crystal  space group  method  mixing enthalpy with respect to Fmm2 Cu2ZnGeSe4 and Fmm2 Cu2CdGeSe4 [meV per atom]
Cu4ZnCdGe2Se8  Amm2  BEEF-vdW  3.175